{"formula": "free-standing wurtzite (P6_3mc) AlN(0001) slab with 7 cation layers", "case": "2×2 surface cell, positive face with 3 OH⁻ added, negative face with 3 H⁺ added, 1 Ga replacing Al per 33 Å² cell, located in the negative face's outermost cation layer", "xc": "PBEsol on r2SCAN+rVV10 geometries", "remark": "the same calculation in r2SCAN+rVV10 missed its lab check", "ΔE_seg(Ga) relative to the middle of the film, < 0 if favorable [eV per Ga]": -0.089}